Simulation summary

compound & system & theory & remark & initial-state Ga 1s core-level shift (CLS) from the mean Ga binding energy in the defect-free film [eV] & initial-state ΔBE(Ga 1s) vs. the same atom without the defect [eV] \\
\hline
amorphous indium gallium zinc oxide with an atomic ratio of In:Ga:Zn = 2:3:1 & Ga atom (bonded to 4 O; 3.86 Å from the defect) at an O vacancy (charge +2; the missing O was bonded to 1 In and 2 Ga; nearest metals Ga at 2.0 Å, In at 2.0 Å, Ga at 3.0 Å, Ga at 3.1 Å and Ga at 3.5 Å) & DFT-r2SCAN & not checked against measurements; a learned potential made the glass; without the cell's charged background, about 0.2 eV higher per unit of positive charge; with the core hole its sign may differ & -0.39 & 0.00 \\
amorphous Ga2O3 & Ga atom (bonded to 5 O; 2.50 Å from the defect) at an O vacancy with one H 3.0 Å away (charge -1; as H on metal; the missing O was bonded to 3 Ga; the metals nearest to the vacant site are Ga at 1.0 Å, Ga at 1.8 Å, Ga at 2.5 Å, Ga at 3.0 Å and Ga at 3.2 Å) & DFT-r2SCAN & not checked against measurements; a learned potential made the glass; metals trap two of the electrons; includes a lasting rearrangement of the glass; without the cell's charged background, about 0.2 eV higher per unit of positive charge; with the core hole its sign may differ & -0.47 & -0.34 \\
amorphous Ga-Zn oxide (Ga:Zn = 5:1) & Ga atom (bonded to 4 O; 3.59 Å from the defect) at an O vacancy (charge 0; the missing O was bonded to 2 Ga and 1 Zn; nearest metals Ga at 1.4 Å, Ga at 1.6 Å, Zn at 2.3 Å, Ga at 2.8 Å and Ga at 3.2 Å) & DFT-r2SCAN & not checked against measurements; a learned potential made the glass; with the core hole its sign may differ & -0.16 & -0.14 \\
amorphous indium gallium zinc oxide with an atomic ratio of In:Ga:Zn = 1:4:1 & Ga atom (bonded to 4 O; 3.28 Å from the defect) at an O vacancy holding one H (charge +1; as H on metal; the missing O was bonded to 1 In, 1 Ga and 1 Zn; nearest metals Ga at 1.9 Å, In at 2.2 Å, Zn at 2.2 Å, Ga at 3.4 Å and Ga at 3.6 Å) & DFT-r2SCAN & not checked against measurements; a learned potential made the glass; without the cell's charged background, about 0.2 eV higher per unit of positive charge; with the core hole its sign may differ & -0.20 & 0.06 \\
amorphous In-Ga oxide (In:Ga = 1:5) & Ga atom (bonded to 4 O; 3.88 Å from the defect) at interstitial H (charge -1; as H on metal; nearest metals Ga at 1.5 Å, Ga at 2.7 Å, Ga at 2.9 Å, In at 3.2 Å and Ga at 3.3 Å) & DFT-r2SCAN & not checked against measurements; a learned potential made the glass; usually not the lowest form at this charge; includes a lasting rearrangement of the glass; without the cell's charged background, about 0.2 eV higher per unit of positive charge; with the core hole its sign may differ & 0.47 & -0.09 \\
a-GaZnO (Ga:Zn = 2:1) & Ga atom (bonded to 5 O; 2.75 Å from the defect) at interstitial H (charge -1; as H on metal; nearest metals Ga at 1.5 Å, Ga at 2.6 Å, Ga at 2.8 Å, Ga at 3.1 Å and Zn at 3.1 Å) & DFT-r2SCAN & not checked against measurements; a learned potential made the glass; usually not the lowest form at this charge; includes a lasting rearrangement of the glass; without the cell's charged background, about 0.2 eV higher per unit of positive charge; with the core hole its sign may differ & 0.19 & -0.28 \\
a-GaZnO (Ga:Zn = 1:1) & Ga atom (bonded to 4 O; 3.13 Å from the defect) at an O vacancy holding two H (charge +2; as one H on metal and a hydroxyl; the missing O was bonded to 2 Ga and 1 Zn; nearest metals Zn at 1.7 Å, Ga at 1.8 Å, Ga at 3.0 Å, Ga at 3.1 Å and Ga at 3.6 Å) & DFT-r2SCAN & not checked against measurements; a learned potential made the glass; includes a lasting rearrangement of the glass; without the cell's charged background, about 0.2 eV higher per unit of positive charge; with the core hole its sign may differ & 0.91 & 0.50 \\